Computed values

We ran RPBE on a single Ru adatom at a close-packed step of fcc Co(100) (remark: the adatom is metastable, as it's lower once it enters or rearranges the surface) and found that its nearest-neighbour distance to Co at the foot of the step is 2.46 Å, its Bader net atomic charge at the bottom of the step is -0.20 e and its unsigned Hirshfeld atomic spin moment at the foot of the step is 1.89 μB.